When an F atom (bonded to Si of the surface) of reacted SiF4 (split into F3Si (on Si) and F (on Si)) on bare Si(100) slab with p(2×2) dimer buckling (adsorbate coverage of 0.85 per nm²) is calculated with HSE06 ΔSCF on r²SCAN+rVV10 geometries (remark: its lab check passed, but had no case like this; other products may be lower), the core-level F 1s binding energy (from the vacuum level of the adsorbate-free surface, calibrated to one measured line) is 690.39 eV.
When an F atom (bonded to Mo, and to Al of the surface; one of 2 alike) of intact adsorbed MoF6 on bare, unpassivated (0001) surface of the α polymorph of Al2O3 (adsorbate coverage of 0.73 per nm²) is calculated with r²SCAN ΔSCF on r²SCAN+rVV10 geometries (remark: its lab check passed, but had no case like this; partly dissociated, with a bond stretched by over 18%; at best metastable, as a reacted form is lower; a bond of the surface opens), the core-level F 1s binding energy (from the vacuum level of the adsorbate-free surface, calibrated to one measured line) is 691.00 eV.
When an F atom (bonded to Hf of the surface) of reacted ClF3 (split into ClF (on O) and 2 × F (on Hf)) on bare monoclinic-phase HfO2 (-111) substrate (adsorbate coverage of 0.76 per nm²) is calculated with PBEsol ΔSCF on r²SCAN+rVV10 geometries (remark: its lab check passed, but had no case like this; other products may be lower), the core-level F 1s binding energy (from the vacuum level of the adsorbate-free surface, calibrated to one measured line) is 689.81 eV.
We ran HSE06 ΔSCF on r²SCAN+rVV10 geometries on an F atom (in F5W; bonded to W; accepting an H bond from O; one of 5 alike) of the adsorbed product of the step O-H* + WF6 → O-WF5* + HF on (101) face of alpha-cristobalite SiO2 carrying 4.9 hydroxyls per square nanometre as single silanols (adsorbate coverage of 0.61 per nm²) (remark: its lab check passed, but had no case like this; the product may have lower forms; less sure, as electrons probably drifted into a level that the hole pulls down) and found that its core-level F 1s binding energy (from the vacuum level of the adsorbate-free surface, calibrated to one measured line) is 692.20 eV.